Calculations on an O atom (bonded to 2 Ga and 1 Zn; 3.46 Å from the defect) at interstitial H (charge +1; as a hydroxyl; nearest metals Ga at 2.4 Å, Ga at 2.5 Å, Ga at 2.5 Å, Ga at 2.6 Å and Zn at 2.8 Å) in low-density amorphous structure of InGaZnO4 at 5.24 grams per cubic centimetre with r2SCAN meta-GGA (remark: such values missed their lab check; a learned potential made the glass) yield a ¹⁷O C_Q of 5.65 MHz and an EFG asymmetry parameter η of 0.40.